crystal; space group; functional; elastic Debye temperature [K]
NbSi3C2Ge2; Cm; GFN1-xTB (tight binding); 383.8